Calculations on willemite-II Si3N4 (I-43d) with SevenNet-0 (machine-learned potential) yield a relative energy E_rel (reference: P63/m structure) of 96.07 meV/atom.

Calculations on SiP2O7 (P63/m) (started as P63) with SCAN (remark: doubtful: it includes the strain energy of another functional's geometry) yield a relative energy E_rel (reference: P63/m structure) of -1.21 meV/atom.

Calculations on Ge3N4 (I-43d) with DFT-PBE yield a relative energy E_rel (reference: P63/m structure) of 58.37 meV/atom.